Within r²SCAN+U, blödite-type Na₂Mn(SO₄)₂·4H₂O is found to have a 2p-projected electron count per O site in the occupied bands of 5.0 and an oxygen 2p band centre (filled states only, valence band top at zero) of -4.21 eV.
TlNpF₅ [Immm] was studied in r²SCAN+U, where its 5f-projected electron count per Np site in the occupied bands equals 3.7, its neptunium 5f band centre (filled states only, valence band top at zero) equals -0.91 eV, its 2p-projected electron count per F site in the occupied bands equals 5.5 and its fluorine 2p band centre (filled states only, valence band top at zero) equals -3.78 eV.
Mg₃Pd₆Al [P2₁/m] was studied in DFT-r2SCAN, where its 4d-projected electron count per Pd site in the occupied bands equals 9.5, its normalized first moment of the occupied Pd 4d projected density of states about E_F equals -3.12 eV, its 3p-projected electron count per Al site in the occupied bands equals 2.2 and its normalized first moment of the occupied Al 3p projected density of states about E_F equals -3.83 eV.
TiIrZnAl [F-43m] was studied in DFT-r2SCAN, where its 3d-projected electron count per Ti site in the occupied bands equals 3.1, its titanium 3d band centre (filled states only, valence band top at zero) equals -2.18 eV, its 5d-projected electron count per Ir site in the occupied bands equals 8.1, its iridium 5d band centre (filled states only, valence band top at zero) equals -3.36 eV, its 3d-projected electron count per Zn site in the occupied bands equals 9.9 and its zinc 3d band centre (filled states only, valence band top at zero) equals -7.92 eV.